Calculated properties

Q: What does DFT-PBEsol give for a neutral vacant C site (next to 4 Ge) in ordered Ge0.5Si0.5C in P3m1, #156 (pure-element reservoirs, 32-atom supercell)?
A: The formation energy is 1.8 eV.

Q: What does DFT-PBE give for the (0001) face of omega-titanium (film thickness 3.7 Å) (remark: doubtful: it includes the strain energy of another functional's geometry)?
A: The surface energy is 1.8 J/m2.
As measured, Ti (phase not stated) has a mean surface energy of 1.69 J/m² (at melting point).

Q: What does DFT-PBE give for the (110) face of chalcopyrite copper gallium diselenide (film thickness 7.9 Å)?
A: The ionization potential is 5.1 eV.

Task: estimate the DFT (r2SCAN) result for ZrTi3Si8 in Amm2.
Answer: density of states within about 0.4 eV of the Fermi level 0.259 states/eV per atom

Task: estimate the DFT-PBE result for Ag substituting for Cu in CuGaTe2 in R-3m (1 in 7).
Answer: density of states within about 0.4 eV of the Fermi level 0.548 states/eV per atom

Q: What does mBJ give for In2Ga3AlN6 in Pm, #6 (remark: doubtful)?
A: The hole mass (harmonic mean over directions) is 0.577 m_e.

Task: estimate the MACE-MPA-0 (machine-learned potential) result for the (11-20) surface of PtTe2 in P-3m1 (8.1 Å film).
Answer: surface energy 0.7 J/m2

Q: What does PBE+D3(BJ) give for a neutral O vacancy in MgPbO2 in P4mm (32-atom cell) (remark: doubtful)?
A: The net spin moment of the cell is 0.217 μB and the largest spin moment on one atom is 0.019 μB.